Calculated properties

We ran r2SCAN molecular dynamics on the recoil ejection of Mo from the surface of (110) surface of molybdenum, initially bare, with 3.6 sulfur atoms added per square nanometer (Mo launched straight out along the surface normal, E_recoil = 8.081 eV, 10×Mo-Mo + 1×Mo-S bonds, 1.68 Å under the highest atom, A = 0.84 nm², T = 0 K, one run) and found that its magnetic moment within the Mo's atomic spheres (at 135.73 fs) is 4.45 μB, its magnetic moment within the Mo's atomic spheres (at 173.95 fs) is 4.51 μB and its magnetic moment within the Mo's atomic spheres (at 216.42 fs) is 4.54 μB.